Computed values

According to hybrid DFT (HSE06), Gd3S2F4 (I4/mmm) has a density of states N(E) averaged over approximately E_F ± 0.2 eV of 0.163 states/eV per atom, a spin polarisation near the Fermi level of 54.64 % and a max. atomic spin moment m_s of 7.030 μ_B.

At the hybrid DFT (HSE06) level, Sc6AsN5 (P31m) (under biaxial strain of +1% in the (0001) plane) shows an atomic volume of 15.8 Å³/atom.

At the hybrid DFT (HSE06) level, CaLaGaSn (Amm2) shows a bulk elastic modulus of 50 GPa.

According to MACE-MPA-0 (machine-learned potential), Ti2RuFeO6 (Cm) (remark: doubtful: it relaxed to a cell whose proportions differ from the given one's by over 8%; without LO-TO splitting) has a top zone-centre optical mode of 819 cm^-1.

At the DFT (r2SCAN) level, BeCdSnGeP4 (I-4) shows a direction-averaged hole mass m_h (harmonic mean) of 0.224 m_0.

According to r2SCAN+D3(BJ), ordered MoS0.5Se0.5Te (R3m) has a direction-averaged hole mass m_h (harmonic mean) of 1.063 m_0.

At the DFT (r2SCAN) level, Mg2PbHg2Te5 (R3m) shows a computed minimum direct band gap of 0.421 eV.

According to DFT-PBEsol, TiVMo2O6 (R3) (under uniaxial strain of +2% in the [0001] direction) (remark: doubtful) has a magnetic moment of 0.08 μB per atom.